DFT results

According to RPBE + a Boltzmann size-effect model, LuIr3B2 (P6/mmm) (averaged over orientations, single crystal with fully diffuse surfaces) (remark: not checked against measurements; its bulk resistivity comes from a calculation that missed its lab check; the phonons aren't converged; the lattice has imaginary phonons at 295 K in one or more functionals) has a thin-film resistivity at 295 K (5 nm thick) of 114 μΩ cm, a thin-film resistivity at 295 K (10 nm thick) of 99.7 μΩ cm, a thin-film resistivity at 295 K (20 nm thick) of 92.7 μΩ cm and a thin-film resistivity at 295 K (50 nm thick) of 88.8 μΩ cm.